Calculated properties

r2SCAN ΔSCF on r2SCAN+rVV10 geometries gives a surface Hf atom (bonded to 3 O, 4 F and H; 2.2 Å below the adsorbate-free surface's top heavy atom) beside intact adsorbed trisilylamine on monoclinic HfO₂(1̄11) fluorinated to 18.3 F atoms/nm² (surface coverage 0.76 nm⁻²) (remark: its lab check passed, but had no case like this; the surface is metastable, as it has a lower form; its calibration, in a metal, may not carry over; a bond of the surface opens; less sure, as electrons probably drifted into a level that the hole pulls down; less sure for a transition metal in a compound) a Hf 4f7/2 binding energy (referenced to the vacuum level of the adsorbate-free surface, calibrated to one measured line) of 24.55 eV.

GGA-PBEsol gives Zr in an interstitial position (Zrᵢ) in zincblende InP [F4̄3m, #216] (in the lowest-lying minimum on its diffusion path) (remark: the same calculation in r2SCAN missed its lab check) a principal value of the isotropic elastic dipole tensor, P, for q = +4 and EF = E_VBM (positive = expansive) of 15.5 eV.

r²SCAN predicts that an In atom (bonded to 5 O; to 6 O without the defect; 2.92 Å from the defect) at interstitial H (charge +1; as a hydroxyl; nearest metals Ga at 2.4 Å, Ga at 2.6 Å, Ga at 2.6 Å, In at 2.6 Å and In at 2.9 Å) in amorphous mixed oxide of indium, gallium and zinc in the atomic proportions 3:2:1 (remark: such values missed their lab check, which had only other elements; a learned potential made the glass) has a ¹¹⁵In nuclear quadrupole coupling constant (C_Q) of 212 MHz and a quadrupolar asymmetry of 0.10.

ωB97M-V/C-PCM//B3LYP-D4 gives the aqueous cleavage of the Si-C bond of Si(OH)3-CH3 (a cluster model of a low-k organosilicate) by water (4 further explicit waters, in pure water, an alternative to the lowest path found, dissociative path) (remark: this method missed its lab check; rough, as a constrained structure stands in for a saddle) a Gibbs free energy barrier at 25 °C (largest rise from the reactants or any preceding minimum) of 213.9 kJ/mol.

r²SCAN predicts that the 15 O atoms (those within 4 Å of the defect) at an O vacancy holding one H (charge -1; as H on metal; the missing O was bonded to 1 Ga and 3 Zn; nearest metals Zn at 1.5 Å, Ga at 1.7 Å, Zn at 2.0 Å, Zn at 2.3 Å and Ga at 3.5 Å) in amorphous mixed oxide of indium, gallium and zinc in the atomic proportions 1:3:6 (remark: not checked against measurements; a learned potential made the glass; metals trap two of the electrons, and in HSE06 such forms are almost never as stable as charge +1; without the cell's charged background, about 0.2 eV higher per unit of positive charge) has an initial-state ⟨EB(defect) − EB(no defect)⟩ for the O 1s level of the same atoms of -0.18 eV.

PBEsol on r2SCAN geometries gives Zn on Hf's site in amorphous Hf41Si11N48 (mean over sites) (remark: not checked against measurements; a learned potential made the glass) an E_sub (vs. bulk Zn and bulk Hf) of 3.11 eV.

PBEsol on HSE06 geometries predicts that a substitutional Y impurity at the Zr site (Y_Zr) in monoclinic ZrO₂ (charge +1, spin 1, about C1 symmetry, nucleus: O with 2 Zr at 2.12 to 2.14 Å, 1 O at 2.26 Å and 1 Y at 2.26 Å, 2.65 Å from the atom with the most spin) (remark: a lower, rearranged state exists) has a ¹⁷O A_iso of -21.5 MHz, an anisotropic part b of the ¹⁷O hyperfine interaction (A∥ = a_iso + 2b) of -31.2 MHz, a ¹⁷O quadrupolar coupling constant CQ of -7.23 MHz and a Voronoi spin population of the atom of 0.415 electrons.

r2SCAN+rVV10 predicts that a substitutional Pt impurity at the Mg site (Pt_Mg) in tetragonal ordered Mg₀.₅Zn₀.₅Se [P4̄m2, #115] (atomically ordered alloy) has a distance between Pt and its nearest neighbor Se in the 0 charge state of 2.51 angstrom, an off-center distance of the Pt dopant, charge state 0 of 0.17 angstrom, a distance between Pt and its nearest neighbor Se in the -1 charge state of 2.44 angstrom, an off-center distance of the Pt dopant, charge state -1 of 0.79 angstrom, a distance between Pt and its nearest neighbor Se in the -2 charge state of 2.43 angstrom and an off-center distance of the Pt dopant, charge state -2 of 1.00 angstrom.

HSE06 predicts that a substitutional Re impurity at the Ga site (Re_Ga) in monoclinic Ga₂O₃ (6-fold O-coordinated Ga site, mean distance 2.00 Å, total magnetic moment 1 μB for q = +3 and 2 μB for q = +2) (remark: such values missed their lab check) has a reorganization energy in charge state +3, from the optimized geometry of charge state +2 of 0.97 eV, a Huang–Rhys factor in charge state +3, starting from the geometry of charge state +2 of 23, an effective mode energy in charge state +3, one-dimensional +3/+2 configuration coordinate of 35 meV, a reorganization energy in charge state +2, from the optimized geometry of charge state +3 of 1.03 eV, a Huang–Rhys factor in charge state +2, starting from the geometry of charge state +3 of 24 and an effective mode energy in charge state +2, one-dimensional +3/+2 configuration coordinate of 36 meV.

r2SCAN+rVV10 gives polar orthorhombic (Pca21) HfO2 with La on 3.12% of the cation sites and V on 3.12% of the cation sites (stress-free, one quasi-random Hf30LaVO64 cell, uniform polarization reversal with the polar and spacer layers swapping roles) (remark: another path to the same state is lower) a cell volume per cation at the saddle point of 35.35 Å3 and a calculated bandgap (at the transition state) of 2.36 eV.

HSE06 ΔSCF on r2SCAN+rVV10 geometries predicts that a surface Al atom (bonded to 3 O, and to C of the adsorbate; 0.1 Å below the adsorbate-free surface's top heavy atom) beside intact adsorbed GaMe3 on bare amorphous Al₂O₃ substrate (surface coverage 0.90 nm⁻²) (remark: its lab check passed, but had no case like this; one small patch, and a learned potential made the glass; partly dissociated, with a bond stretched by over 18%; its calibration, in a metal, may not carry over; at best metastable, as a reacted form is lower) has an Al 2p3/2 binding energy (referenced to the vacuum level of the adsorbate-free surface, calibrated to one measured line) of 79.22 eV.

LAK on r2SCAN geometries predicts that InSb (F-43m) with Si replacing 6.25% of the In atoms (9.0×10²⁰ cm⁻³) (neutral dopants in a periodic supercell, lattice constants fixed at the undoped r2SCAN+rVV10 values, without SOC) (remark: the same calculation in HSE06 missed its lab check; the sampled k-points may miss some valleys) has a shift of the absorption edge to higher energy in the dopant-free host with the same number of extra electrons in jellium of 1.058 eV, a Drude effective mass of the pure host with as many conduction electrons on a homogeneous positive background of 0.209 mₑ and an unscreened Drude plasma energy with the dopants replaced by jellium at the same free-electron density of 2.44 eV.

ωB97X-D3(BJ) predicts that the encounter complex in the gas-phase silyl-transfer reaction between InF₃ and Si₂Cl₆ yielding In(SiCl₃)F₂ and SiCl₃F (2S+1 = 1) has a separation of the silicon and fluorine atoms between which the reaction forms a bond of 2.76 angstrom and a Mayer bond order (MBO) of the Si–F bond created during the reaction of 0.06.

r2SCAN+rVV10 predicts that Nb,N-codoped polar orthorhombic ZrO₂ (Pca2₁) with Nb on 6.25% of cation sites and N on 3.12% of anion sites (zero external stress, single Zr₃₀Nb₂O₆₂N₂ SQS cell, concerted ferroelectric switching via tetragonal geometry) (remark: not checked against measurements) has a polarization switching barrier of 36.5 meV per formula unit, an energy difference between the reversed and initial states at fixed dopant positions of -0.4 meV per formula unit and a spontaneous polarisation along c, taken as half the switched charge of 53.0 μC/cm2.

RPBE on r2SCAN geometries gives Al vacancy migration in trigonal Ni₂Al₃ [P3̄m1, #164] (diffusion of the material's own atoms) (remark: not checked against measurements; activation energies built on it missed their lab check) a barrier to migration parallel to the (001) plane of 0.64 eV and an upper bound on the migration barrier for three-dimensional diffusion of 0.92 eV.

G0W0@ωB97X-D3(BJ)//ωB97X-D3(BJ) gives gaseous PO2F (name: fluorodioxophosphorus) (remark: not checked against measurements) a binding energy of occupied level 8, counted from the highest, with levels of like energy grouped of 21.9 eV, a binding energy of occupied level 9, counted from the highest, with levels of like energy grouped of 32.0 eV, a binding energy of occupied level 10, counted from the highest, with levels of like energy grouped of 33.2 eV and a binding energy of occupied level 11, counted from the highest, with levels of like energy grouped of 40.5 eV.

rev-vdW-DF2 gives an ordered monolayer of the carboxylic acid C12H24O2 (R-COOH → RCOO* + ½ H2, R = undecyl) on pristine Rh(111) (4.6 molecules per square nanometre, with 2 in the computational cell) (remark: this kind of calculation missed its lab check; such tilts were far too large) an average chain tilt angle with respect to the surface normal of 36 deg.

r2SCAN+rVV10 gives Cl_O at a singly Al-coordinated O dangling-bond site near the amorphous Al₂O₃/1L-WSe₂ interface (within non-crystalline Al₂O₃, 1.2 Å from interface no. 2) (remark: one site in one model; the defect moves or rebonds away from this site; includes a wider rearrangement of the stack; not checked against measurements) a passivation reaction energy (negative if exothermic) exchanging atoms with Cl2 molecules and O2 molecules (Fermi level at mid-gap of monolayer WSe2) of 1.26 eV.

HSE06 predicts that Mo in an interstitial position (Moᵢ) in rhombohedral BaTiO₃ [R3m, #160] (remark: a lower state may be missing; less sure for a partly filled d or f shell; an unsure finite-size correction; a charge may not be stable; the host's gap is unsure; the guest may have taken a host atom's site; this method missed its lab check) has an ε(5+/6+) − Ev of 2.11 eV and an Ec − ε(5+/6+) of 2.04 eV.

r2SCAN on r2SCAN+rVV10 geometries predicts that the reaction Si-O + H2S → Si-SH + H-O of one molecule with one Si-O bond in amorphous organosilicate dielectric (SiCOH) with a CH₂ bridge fraction of 0.25 (model composition Si₃₂C₁₆O₄₈H₃₂) (representative scissile bond of 1.62 Å, attacked Si center bearing 3 O and 1 C, departing O 2-fold coordinated by Si with a bond angle of 133°) (remark: not checked against measurements; the glass is a bond-switching model) has an energy of the unreacted molecule adjacent to the bond vs. the isolated molecule and guest-free glass of -0.30 eV.

GGA-PBEsol predicts that a (100) superlattice of rutile TiO2 and ZrO2 (7 and 1 cation planes in turn, stress-free, space group P2, the ideal rutile cell's axes, single domain at 0 K and fixed strain) (remark: the same calculation in r2SCAN+rVV10 missed its lab check; the rutile cell can't hold a distortion that may lower it; functionals disagree on whether it's polar; the cell is polar, so this may be a frozen ferroelectric's response; undoped rutile TiO2 comes out much too soft) has an out-of-plane dielectric constant between fields of ±1 MV/cm of 133, a polarization change ΔP⊥ under 1 MV/cm applied normal to the layers of 11.73 μC/cm2 and an energy storage density (ESD) for a cross-plane field of 1 MV/cm of 5.96 J/cm³.

ωB97M-V/C-PCM//B3LYP-D4 predicts that the Si-Ge oxidation reaction of Si(OH)₃-Ge(GeH₃)₃ (a molecular model of SiGe) with aqueous peroxyacetic acid (stepwise oxidation mechanism, 3 additional explicit waters, etchant concentration 1 mol/L) (remark: this method missed its lab check; the change with temperature is unreliable; ωB97M-V's barriers for Ge and SiGe are far above those from measured etch rates) has a log10 of the reaction rate per bond in 1/s from the Eyring equation at 80 °C with 1 M etchant of -2.7.

r2SCAN-D4/SMD//B3LYP-D4 gives the Si–F bond-breaking reaction in the aqueous acid hydrolysis of Si(OH)₃-F by H₃O⁺ (plus 6 explicit H2O, etchant conc. 1 M, proceeding associatively) (remark: this method missed its lab check; the change with temperature is unreliable; probably too high, as the hydronium must stay beside the bond) a log10 of the reaction rate per bond in 1/s from the Eyring equation at 80 °C with 1 M etchant of 1.4 and a log10 of the reaction rate per bond in 1/s from the Eyring equation at 160 °C with 1 M etchant of 1.4.

ωB97M-V/SMD//B3LYP-D4 predicts that the aqueous oxidation of the Si-H bond of Si(SiH3)3-H (a cluster model of silicon) by H2O2 (3 further explicit waters, etchant at 1 mol/L, one-step oxidation) (remark: this method missed its lab check) has a Gibbs free energy of association of the separated reactants into the reactant complex at 25 °C of 28.2 kJ/mol, a relative free energy of the TS (Si-H and O-O cleavage with Si-O and H-O formation, separated reactants = 0, 25 °C) of 147.4 kJ/mol and a G_rel of the product complex (25 °C, reference: infinitely separated reactants) of -376.8 kJ/mol.